First-principles data

We ran GGA-PBE on Sc2AlIn3N6 (space group P1, no. 1) and found that its energy of mixing from ScIn2N3 and ScAl2N3 in the Cc structure is 21.95 meV/atom.

When ScAlInN3 (space group Cc, no. 9) is calculated with r²SCAN+rVV10 (remark: doubtful: it includes the strain energy of another functional's geometry), the energy of mixing from ScIn2N3 and ScAl2N3 in the Cc structure is 25.95 meV/atom.